Simulation summary

glassy WO₃, reaction W-O + NH3 → W-NH2 + H-O of one molecule with one W-O bond, attack at the W of one WO6 unit, 1.93 Å bond taken as typical, leaving O shared by 2 W with a bridging angle of 109° by transition-state theory on r2SCAN+rVV10 (remark: not checked against measurements; a learned potential made the glass; its cells are open ones, with large voids; may be several orders of magnitude too high; the search is unsure in glasses with a metal; the attacked bond doesn't fully break; no tunnelling or back reaction) => log10 of the rate constant in s⁻¹ from the pre-reaction complex at 25 °C -8.6, common logarithm of the rate per bond in s⁻¹ at sorption equilibrium with 1 bar of gas at 25 °C -8.6
inward hopping of N atoms at the NiAl(110) surface with Al/Ni termination, most weakly bound atom of a 10.0 atoms/nm² N adlayer (7 per cell), the rest remaining adsorbed, from its most stable subsurface site within 2.15 Å of the surface to its most stable site at a depth of 2.15–4.3 Å by BEEF-vdW + harmonic transition-state theory on rescaled rev-vdW-DF2 geometries and vibrations (remark: not checked against measurements; the layer reconstructs the surface, and other reconstructions may be lower) => log10 k (k in s⁻¹) at 200 °C 9.2, log10 k (k in s⁻¹) at 300 °C 9.9, log10 k (k in s⁻¹) at 400 °C 10.4
inward diffusion of H at the Mo(111) surface, 1.9 H atoms/nm², from its most stable site up to 2.15 Å deep to that 2.15 to 4.3 Å deep, no tunneling by r2SCAN+rVV10 + harmonic transition-state theory on rescaled rev-vdW-DF2 geometries and vibrations (remark: the same calculation in rev-vdW-DF2 missed its lab check) => log10 k (k in s⁻¹) at 200 °C 10.7, log10 k (k in s⁻¹) at 300 °C 11.1, log10 k (k in s⁻¹) at 400 °C 11.5
oxygen in-diffusion at Pt(111), most weakly bound atom of a 14.8 atoms/nm² O adlayer (7 per cell), the rest remaining adsorbed, from its most stable subsurface site within 2.15 Å of the surface to its most stable site at a depth of 2.15–4.3 Å by r2SCAN+rVV10 + harmonic transition-state theory on rescaled rev-vdW-DF2 geometries and vibrations (remark: not checked against measurements; a host atom moved far off its site; metastable, as a structure with a displaced host atom lies lower; the saddle leads to a state with a displaced host atom) => log10 k (k in s⁻¹) at 200 °C -6.8, log10 k (k in s⁻¹) at 300 °C -3.3, log10 k (k in s⁻¹) at 400 °C -0.8
inward diffusion of F at the Si-terminated TaSi2(10-12) surface, the most weakly bound atom of an adsorbed layer of 4.9 F atoms/nm² (5 per cell), with the others left on the surface, from its most stable site on the surface to that up to 2.15 Å deep by BEEF-vdW + harmonic transition-state theory on rescaled rev-vdW-DF2 geometries and vibrations (remark: not checked against measurements) => log10 k (k in s⁻¹) at 200 °C -29.3, log10 k (k in s⁻¹) at 300 °C -22.1, log10 k (k in s⁻¹) at 400 °C -17.0
glassy LaAlO₃, reaction Al-O + H2 → Al-H + H-O of one molecule with one Al-O bond, at one 1.78 Å bond chosen for a low-energy saddle point, where the Al under attack has 4 O neighbours and the leaving O has 3 Al and 1 La, its other bonds lying at 91°, 92° and 175° to this one by transition-state theory on r2SCAN+rVV10 (remark: not checked against measurements; a learned potential made the glass; the search is unsure in glasses with a metal; the attacked bond doesn't fully break; no tunnelling or back reaction) => log10 of the rate constant in s⁻¹ from the pre-reaction complex at 400 °C 5.2, common logarithm of the rate per bond in s⁻¹ at sorption equilibrium with 1 bar of gas at 400 °C -0.5, log10 of the rate constant in s⁻¹ from the pre-reaction complex at 900 °C 7.9, common logarithm of the rate per bond in s⁻¹ at sorption equilibrium with 1 bar of gas at 900 °C 2.5
outward C diffusion at the Al-terminated (110) facet of γ-TiAl, indices of the four-atom cell, 1.5 C atoms/nm², from its most stable site 2.15 to 5 Å deep to that up to 2.15 Å deep by RPBE + harmonic transition-state theory on rescaled rev-vdW-DF2 geometries and vibrations (remark: not checked against measurements; a whole plane shifted sideways, so it may depend on the slab's size) => log10 k (k in s⁻¹) at 200 °C -10.9, log10 k (k in s⁻¹) at 300 °C -6.7, log10 k (k in s⁻¹) at 400 °C -3.7
borophosphosilicate glass (BPSG) with 3 B and 2 P atoms per 14 Si atoms (Si₂₈B₆P₄O₇₅ cell), reaction Si-O + HCl → Si-Cl + H-O of one molecule with one Si-O bond, attack at the Si of one SiO4 unit, 1.61 Å bond taken as typical, leaving O shared by 2 Si with a bridging angle of 147° by transition-state theory on r2SCAN+rVV10 (remark: not checked against measurements; the glass is a bond-switching model; may be several orders of magnitude too high; the highest of 2 saddles; rough, as the saddle's unstable mode wasn't resolved; no tunnelling or back reaction) => log10 of the rate constant in s⁻¹ from the pre-reaction complex at 25 °C -21.8, common logarithm of the rate per bond in s⁻¹ at sorption equilibrium with 1 bar of gas at 25 °C -22.6
out-diffusion of N toward the Si-terminated hexagonal MoSi₂(101̄1) surface, 5.6 N/nm² adlayer (4/cell), weakest-bound atom, 2.15–4.3 Å deep → subsurface ≤ 2.15 Å deep, most stable site of each range, rest on the surface by rev-vdW-DF2 + harmonic transition-state theory (remark: not checked against measurements; the layer reconstructs the surface, and other reconstructions may be lower; a lower route may have been missed) => log10 k (k in s⁻¹) at 200 °C 7.3, log10 k (k in s⁻¹) at 300 °C 8.3, log10 k (k in s⁻¹) at 400 °C 9.0
inward hopping of C at the Al termination of Al₃Ta(110), starting at the energetically preferred surface site and ending at the preferred site in the first 2.15 Å below the surface, 1.4 C atoms/nm² by BEEF-vdW + harmonic transition-state theory on rescaled rev-vdW-DF2 geometries and vibrations (remark: not checked against measurements) => log10 k (k in s⁻¹) at 200 °C 0.7, log10 k (k in s⁻¹) at 300 °C 2.9, log10 k (k in s⁻¹) at 400 °C 4.4
inward hopping of S at the Al termination of Al₃Ti(110), S coverage 1.4 nm⁻², inward, lowest-energy surface site → lowest-energy site at 2.15–5 Å depth by BEEF-vdW + harmonic transition-state theory on rescaled rev-vdW-DF2 geometries and vibrations (remark: not checked against measurements; the saddle leads to a state with a displaced host atom) => log10 k (k in s⁻¹) at 200 °C -40.6, log10 k (k in s⁻¹) at 300 °C -31.3, log10 k (k in s⁻¹) at 400 °C -24.8
inward hopping of N at the Si termination of IrSi(011), in the b < a < c setting, the least strongly adsorbed atom of 5.1 N atoms/nm² (4 atoms/cell), the others still on the surface, from the most stable site in the top 2.15 Å to the most stable site 2.15 to 4.3 Å below the surface by BEEF-vdW + harmonic transition-state theory on rescaled rev-vdW-DF2 geometries and vibrations (remark: not checked against measurements; the layer reconstructs the surface, and other reconstructions may be lower; a whole plane shifted sideways, so it may depend on the slab's size; metastable, as a structure with another adatom moved lies lower) => log10 k (k in s⁻¹) at 200 °C -4.2, log10 k (k in s⁻¹) at 300 °C -1.2, log10 k (k in s⁻¹) at 400 °C 1.0